First-principles data

At the optB88-vdW//rev-vdW-DF2 level, SiH₂CH₃ adsorbed on Si-terminated CoSi₂(111) precovered with 3.4 (EtCp) per nm² (surface cell area 1.49 nm²) (remark: the same calculation in rev-vdW-DF2 missed its lab check on clean surfaces; the layer has a lower arrangement that the search missed; the clean surface's cell may differ in width) shows a change in adsorption energy relative to the clean surface (positive = weaker binding) of 0.33 eV. According to r2SCAN+rVV10//rev-vdW-DF2, Cl-precovered Ir(111) (7.8 Cl per nm²) with adsorbed SiH(CH₃)₃ (surface cell area 1.03 nm²) (remark: the same calculation in rev-vdW-DF2 missed its lab check on clean surfaces; it may split as it lands; the search may have missed a lower arrangement of the layer) has a change in adsorption energy relative to the clean surface (positive = weaker binding) of 0.20 eV. At the RPBE//rev-vdW-DF2 level, MoO2I2 adsorbed on Mo(321) precovered with 5.4 Si per nm² (1.11 nm² cell) (remark: the same calculation in rev-vdW-DF2 missed its lab check on clean surfaces; it may split as it lands; the clean surface was searched harder than the layer) shows a change in adsorption energy relative to the clean surface (positive = weaker binding) of 2.53 eV. At the r2SCAN+rVV10//rev-vdW-DF2 level, Ru(dmpd)2 adsorbed on Ru(10-15) precovered with 11.8 H per nm² (1.69 nm² cell, dmpd: 2,4-dimethylpentadienyl) (remark: the same calculation in rev-vdW-DF2 missed its lab check on clean surfaces; an adsorbed state may be short-lived; it binds differently on the clean surface) shows a change in adsorption energy relative to the clean surface (positive = weaker binding) of 2.45 eV. According to rev-vdW-DF2, C₂H₅ adsorbed on the Rh(111) surface with 1.9 preadsorbed Cp ligands per nm² (surface cell area 1.57 nm²) (remark: this method missed its lab check on clean surfaces; the clean surface's cell may differ in width) has a change in adsorption energy relative to the clean surface (positive = weaker binding) of 0.03 eV. At the r2SCAN+rVV10//rev-vdW-DF2 level, CH3 adsorbed on Al-terminated RuAl(100) precovered with 1.9 chd per nm² (1.61 nm² cell, chd: 1,3-cyclohexadiene) (remark: the same calculation in rev-vdW-DF2 missed its lab check on clean surfaces; the clean surface's cell may differ in width) shows a change in adsorption energy relative to the clean surface (positive = weaker binding) of -0.04 eV.